hybrid DFT (HSE06) predicts that Ag on Ti's site in rutile TiO2 (space group P42/mnm) (charge -2, spin 1/2, about C2h symmetry, nucleus: Ti with 6 O at 1.81 to 2.03 Å, 2.95 Å from the atom with the most spin, mean of 2 alike) (remark: hardly checked against measurements for such a metal) has an isotropic part of the ⁴⁷Ti hyperfine tensor of 0.69 MHz and a ⁴⁷Ti anisotropic hyperfine coupling b (A∥ = a + 2b) of 0.06 MHz.
r²SCAN on HSE06 geometries gives a defect pair of F substituting for O and Ti substituting for Hf in monoclinic hafnia (charge -1, spin 1, on the O site with 3 Hf at a mean 2.08 Å, about C1 symmetry, nucleus: Ti with 6 O at 2.13 to 2.34 Å and 1 F at 2.22 Å, part of the defect and with the most spin) (remark: transition-metal guests' couplings missed their lab check; much of the isotropic part may be the PAW potential's error; the orbital term is left out, and may be large; in a test radical the isotropic part was over 25% off the all-electron value) an isotropic part of the ⁴⁷Ti hyperfine tensor of 21.5 MHz.